Computed values

Within PBEsol, a tungsten substitutional on silicon in 4H-SiC (neutral defect at the silicon k site in 4H, 2 unpaired spins) (remark: from a small supercell, whose images affect the defect strongly) is found to have a smallest eigenvalue of the on-site force-constant matrix of W of 17.4 eV/Å², a W self-force constant in the principal direction of intermediate stiffness of 28.3 eV/Å² and an on-site spring constant k_max of tungsten in the direction of greatest stiffness of 28.3 eV/Å².